Calculated properties

With LDA, we obtain for YAlN₂ (#156) a CBM effective mass of 0.26 m₀.
Calculations on ferroelectric sodium nitrite (+1% equibiaxial strain in (010), other strain components zero) with MACE-MPA-0 (machine-learned potential) yield a strain energy of 0.435 meV/atom and an average in-plane stress (σxx + σyy)/2 (tensile > 0) of 0.476 GPa.